DFT results

| formula | symmetry | system | functional | remark | highest zone-center phonon frequency [cm⁻¹] |
|---|---|---|---|---|---|
| LaFe2Ge2 | I4/mmm | +1.6% [100] uniaxial strain, lateral dimensions fixed | DFT-HSE06 | without LO-TO splitting | 332 |
| AlGa3S4 | C2 | - | DFT-r2SCAN | without LO-TO splitting | 435 |
| Sr2SCl2 | R-3m | - | PET-OMat-S+D3(BJ) (machine-learned potential) | without LO-TO splitting | 234 |
| Ti2PtPdGa2 | P-6m2 | at p = 4 GPa | PET-MAD-S 1.6 (machine-learned potential) | without LO-TO splitting | 307 |